Simulation summary

FeSbS (Pbca), 57Fe Mössbauer spectroscopy / r²SCAN / isomer shift against α-iron (Fe): 0.33 mm/s / quadrupole splitting (Fe): -1.07 mm/s / field gradient Vzz (Fe): -6.43 ×10²¹ V/m² / field gradient's asymmetry (Fe): 0.14
InFeCsH₆ (P312), 57Fe Mössbauer spectroscopy / r²SCAN / isomer shift against α-iron (Fe): 0.06 mm/s / quadrupole splitting (Fe): 0.08 mm/s / field gradient Vzz (Fe): 0.48 ×10²¹ V/m² / field gradient's asymmetry (Fe): 0.00
K₂Fe(TeO₄)₂·2H₂O (P1̄), 57Fe Mössbauer spectroscopy / r²SCAN / isomer shift against α-iron (Fe): 1.06 mm/s / quadrupole splitting (Fe): 2.55 mm/s / field gradient Vzz (Fe): 15.1 ×10²¹ V/m² / field gradient's asymmetry (Fe): 0.28 / spin moment in atomic sphere (Fe): 3.51 μB
Fe₄HfP₁₂ (Im3̄), 57Fe Mössbauer spectroscopy / r²SCAN / isomer shift against α-iron (Fe): -0.06 mm/s / quadrupole splitting (Fe): 0.75 mm/s / field gradient Vzz (Fe): 4.48 ×10²¹ V/m² / field gradient's asymmetry (Fe): 0.00